* *Ir(CH2CHCH2)(CO)3 → *Ir(CH2CCH2)(CO)3 + *H on CH2CHCH2*-precovered Ir(211), 2.2 CH2CHCH2* nm⁻², in-plane cell area 1.82 nm²: optB88-vdW//rev-vdW-DF2 (remark: the same calculation in rev-vdW-DF2 missed its lab check on clean surfaces' barriers; it may split as it lands) ETS − EIS, with the adsorbed reactant as initial state 0.42 eV
* *MoCl4 → *MoCl3 + *Cl on NH*-precovered Mo(321), 12.6 NH* nm⁻², in-plane cell area 1.11 nm²: RPBE//rev-vdW-DF2 (remark: it may split as it lands) ETS − EIS, with the adsorbed reactant as initial state 0.98 eV